According to GGA-PBEsol, Ta4RuCo7 (P2/m) has a unit cell dimension a of 4.770 Å, a b of 4.717 Å, a cell length c of 6.705 Å, a crystallographic density D_x of 13.62 g cm⁻³, a mean nearest-neighbour distance of 2.473 Å and a cell angle beta (conventional cell) of 90.78 degrees.
According to PET-OMat-S (machine-learned potential), LaAu2AgGa2 (P-3m1) has a C44 of 25.78 GPa, a VRH Poisson's ratio of 0.350, a v_L (polycrystal) of 3.392 km s⁻¹, a v_t (polycrystal) of 1.628 km s⁻¹ and a Debye temperature from elastic constants of 197.7 K.
According to EAM (force field), CuPt6Zr (P4/mmm, no. 123) has a bulk modulus B of 201 GPa.
According to r2SCAN+SOC, YGe3 (Cmcm, no. 63) (at a pressure of 2 GPa) has an electronic DOS in a window of about ±0.2 eV centered on the Fermi energy of 0.283 states/eV per atom.
According to GGA-PBEsol, MoLi2Na2O4 (C2/m, no. 12) (remark: doubtful: differences from other cells or methods may come from unequal k-meshes, smearings or other settings) has a max. atomic spin moment m_s of 1.185 μ_B.
At the r2SCAN+D3(BJ) level, C22H12N2O2S (P-1, no. 2) (at a pressure of 1.5 GPa) shows a calculated energy band gap of 0.90 eV.
At the TASK level, HP1-SiS2 (P21/c) (+2.4% shear strain between [010] and [100]) shows a m_h* (harmonic average over directions) of 1.942 m_e.
At the PET-OMat-S (machine-learned potential) level, Al6NiCoPt2 (Pm, no. 6) ((001) in-plane biaxial strain of +4.5%) shows an energy difference ΔE with respect to the unstrained lattice of 43.45 meV per atom and an average in-plane stress (tensile positive) of 9.766 GPa.
At the GGA-PBEsol level, Ag2Au6BiSb (C2) shows an atomic volume of 18.8 Å^3/atom.
According to optB88-vdW, Sn2NbTe3SSe2 (Cm, no. 8) has a calculated energy band gap of 0.00 eV.
According to HSE, Y4Al5Zn (Amm2) (+1% uniaxial strain along [100]) has an atomic volume of 22.4 Å^3/atom.
At the r²SCAN level, ZnScAlTe4 (I-4) shows a crystallographic density D_x of 4.562 g cm⁻³, a mean nearest-neighbour distance of 2.662 Å, a unit cell dimension a of 6.310 Å, a cell length c of 11.84 Å and an avg. NN distance at the Sc site (4 neighbors) of 2.806 Å.